Computed values

When NaSbS2 (β, NaCl type, high-temperature modification, Fm-3m) is measured, the density is 3.54 g/cm³ (directly measured, not X-ray density). Within r2SCAN+rVV10, sodium antimony disulfide (space group Fdd2, orthorhombic) is found to have a density of 3.74 g/cm³ and a cohesive energy of 3.32 eV/atom.